[optB88-vdW] monoclinic ordered MoAs1.5P0.5 (Cm, No. 8) (remark: doubtful: it includes the strain energy of another functional's geometry): energy of mixing from MoP2 and MoAs2 in the C2/m structure = 0.867 meV/atom